Simulation summary

[r2SCAN+rVV10] tetragonal P42/nmc HfO2 with Sn substituting 3.12% of the cations, σ = 0, single SQS configuration, Hf31SnO64: average effective coordination number of Sn = 5.4, mean Sn bond length = 2.054 angstrom, average effective coordination number of Hf = 6.6, mean Hf bond length = 2.138 angstrom, average effective coordination number of O = 3.3, mean O bond length = 2.135 angstrom
[r2SCAN+rVV10] tetragonal (P42/nmc) HfO2 with Sn on 25% of the cation sites, stress-free, one quasi-random Hf24Sn8O64 cell (remark: the tetragonal cell is distorted, and is tetragonal only on average): average effective coordination number of Sn = 5.7, mean Sn bond length = 2.060 angstrom, average effective coordination number of Hf = 6.2, mean Hf bond length = 2.119 angstrom, average effective coordination number of O = 3.0, mean O bond length = 2.104 angstrom
[r2SCAN+rVV10] Sn-substituted Pca2₁ Hf0.5Zr0.5O2, 12.5% of cation sites, σ = 0, single SQS configuration, Hf14Zr14Sn4O64: average effective coordination number of Sn = 6.4, mean Sn bond length = 2.109 angstrom, average effective coordination number of Hf = 6.7, mean Hf bond length = 2.131 angstrom, average effective coordination number of Zr = 6.7, mean Zr bond length = 2.145 angstrom
[r2SCAN+rVV10] Ruddlesden-Popper phase Ca4Sn3O10, space group P21/c, zero stress (remark: not checked against measurements; the Ruddlesden-Popper cell can't hold tilts that may lower it): effective CN of Sn atoms = 6, maximum atomic displacement of Sn relative to its ideal position = 0.13 angstrom, maximum atomic displacement of O relative to its ideal position = 0.64 angstrom
[r2SCAN+rVV10] monoclinic P21/c Hf0.5Zr0.5O2 doped with 6.25% Sn on the cation sites, lattice-matched to the polar phase's (001) plane under -2% biaxial strain, own minimum-energy orientation, cation disorder from a single Hf15Zr15Sn2O64 SQS: average effective coordination number of Sn = 6.4, mean Sn bond length = 2.091 angstrom, average effective coordination number of Hf = 6.7, mean Hf bond length = 2.110 angstrom, average effective coordination number of Zr = 6.6, mean Zr bond length = 2.121 angstrom
[r2SCAN+rVV10] perovskite SrSnO3, (001) film at -3% biaxial strain, space group I4/mcm (remark: not checked against measurements): effective CN of Sn atoms = 5.9, maximum atomic displacement of Sn relative to its ideal position = 0.00 angstrom, maximum atomic displacement of O relative to its ideal position = 0.47 angstrom
[r2SCAN+rVV10] perovskite modification of BaSnO3, stress-free, space group Pm-3m (remark: not checked against measurements): effective CN of Sn atoms = 6, maximum atomic displacement of Sn relative to its ideal position = 0.00 angstrom, maximum atomic displacement of O relative to its ideal position = 0.00 angstrom
[r2SCAN+rVV10] Sn-substituted Pca2₁ Hf0.5Zr0.5O2, 18.8% of cation sites, σ = 0, single SQS configuration, Hf13Zr13Sn6O64: average effective coordination number of Sn = 6.2, mean Sn bond length = 2.102 angstrom, average effective coordination number of Hf = 6.7, mean Hf bond length = 2.129 angstrom, average effective coordination number of Zr = 6.7, mean Zr bond length = 2.143 angstrom